YRhAu2 (space group P4/mmm), Hf substituting for Y, 1 in 8; r2SCAN; lattice parameter a: 4.086 angstrom; lattice constant c: 4.309 angstrom; mean distance between the dopant and its 12 nearest neighbours: 2.885 angstrom; relative change in mean atomic volume: -0.710 %
RbAgO2 (rubidium silver oxide) (space group C2/c), (100) face, 16.3 Å thick film; PBEsol; E_vac − E_CBM: 4.51 eV
ZrCuGa (space group Imm2), neutral Zr vacancy (site 2 of 2), 24-atom cell; HSE06; electronic DOS in a window of about ±0.4 eV centered on the Fermi energy: 0.518 states/eV per atom
CoNi4Cu5 intermetallic (space group C2/m); PBEsol; calculated E_g: 0.00 eV
Al5GaIn2S4Te4 (space group Cm); PET-OMAD-S+D3(BJ) (machine-learned potential); V/N: 24.8 Å^3/atom
ScHf3Al8 (space group Cm), Tl substituting for Al (site 2 of 4), 1 in 24; r2SCAN; ΔE_sub: 1.85 eV
CuOSY (space group P4/nmm); HSE06; direction-averaged hole mass m_h (harmonic mean): 0.767 m₀
Na4BaAs2 (sodium barium arsenide) (space group R-3m), neutral Ba on the Na site (11-fold site), supercell size: 28 atoms; HSE06; calculated largest E_g near the Fermi energy: 1.210 eV; calculated HOMO-LUMO gap: 0.000 eV
Y2Pd5Ge2 (space group P4/mmm); MS-PBEl (remark: doubtful: it includes the strain energy of another functional's geometry); ΔH_f: -0.91 eV per atom
Ba8Au2AgP (space group P2/m), neutral N interstitial, 24-atom cell; HSE06; electronic DOS in a window of about ±0.4 eV centered on the Fermi energy: 0.577 states/eV per atom
Hf4NbC5 (space group C2/m), neutral C vacancy (site 1 of 3), 30-atom cell, from the pure elements; TM (remark: doubtful: it includes the strain energy of another functional's geometry); defect formation energy: 1.42 eV
Pd5Al6 intermetallic (space group C2/m); PBEsol (remark: doubtful: it relaxed to a cell whose proportions differ from the given one's by over 8%); K_0: 151 GPa
Ti3CoPd2 intermetallic (space group P4/mmm); r2SCAN (remark: doubtful: it relaxed to a cell whose proportions differ from the given one's by over 8%); ΔH_f: -0.49 eV per atom
La6P5S (space group C2/m), neutral P vacancy (site 3 of 3), 36-atom cell; PBEsol; electronic DOS in a window of about ±0.4 eV centered on the Fermi energy: 0.349 states/eV per atom
Ta5WMo6 intermetallic (space group Immm); r2SCAN; lattice parameter a: 4.531 angstrom; length of lattice vector b: 6.410 angstrom; lattice constant c: 13.61 angstrom; ρ: 13.98 g cm⁻³; mean nearest-neighbour distance: 2.764 angstrom; min. internuclear distance: 2.756 angstrom
Cu2HfSe3 (copper hafnium selenide) (space group P2_1/m); r²SCAN+D3(BJ); electron effective mass m*: 0.50 m₀
TiNi2Te3 (titanium nickel telluride) (space group P2_1/m); LDA; electronic DOS in a window of about ±0.4 eV centered on the Fermi energy: 0.801 states/eV per atom
AsIn4P2Sb (space group Cm); HSE06; calculated largest E_g near the Fermi energy: 0.398 eV; calculated HOMO-LUMO gap: 0.398 eV
Fe4Co5 intermetallic (space group I4/mmm), (110) face, 11.9 Å thick film; PBEsol; surface formation energy: 2.57 J/m^2
Sr2PtCd3Al4 intermetallic (space group P-4m2); HSE06 (remark: doubtful); electronic DOS in a window of about ±0.4 eV centered on the Fermi energy: 0.355 states/eV per atom
LaRuGe3 (space group I4mm), (100) surface, 6.6 Å film; PBEsol; surface formation energy: 1.27 J/m^2
MgSc2In intermetallic (space group P4/mmm); LDA; electronic DOS in a window of about ±0.4 eV centered on the Fermi energy: 0.918 states/eV per atom
Sc4PtIn3 (space group P4/mmm), (110) surface, 9.1 Å film; HSE06; calculated E_g: 0.00 eV
Nb2RhCo intermetallic (space group P4/mmm), (110) face, 5.9 Å thick film; PBEsol; work function Φ: 4.37 eV
MoNiB2 (molybdenum nickel boride) (space group P2_1/m); r2SCAN; V/N: 9.2 Å^3/atom
NaSnBr3, Cl substituting for Br (next to 3 Na and 3 Sn) in a sheet, 1 in 12; PBEsol; E_vac − E_CBM: 4.02 eV
Ni6Zn8Ga intermetallic (space group R-3); PET-OMat-S (machine-learned potential); ΔH_f: -0.17 eV per atom
Pb3SSn2Te4 (space group R3m), (11-20) face, 4.4 Å thick film; PBEsol; E_vac − E_VBM: 4.67 eV
Ge2PSc6Te3 (space group C2/m), (010) face, 17.7 Å thick film; r2SCAN; mean nearest-neighbour distance: 2.736 angstrom; slab thickness between the outermost nuclei: 16.29 angstrom; min. internuclear distance: 2.562 angstrom
KScIn2Br6 (potassium scandium indium bromide) (space group R3), neutral vacant In site (site 1 of 2), 30-atom simulation cell, with respect to the elemental phases; WC (remark: doubtful: it includes the strain energy of another functional's geometry); defect formation energy: 1.12 eV
InGa2Al2P5 (indium gallium aluminum phosphide) (space group I-4m2), Ga-site Cd, on 1 of 6 sublattice sites; PET-OMAD-S (machine-learned potential); ΔE_sub: 1.23 eV
HfZrCoSi2 (hafnium zirconium cobalt silicide) (space group C2/m), (010) face, 7.7 Å thick film; HSE06; calculated E_g: 0.00 eV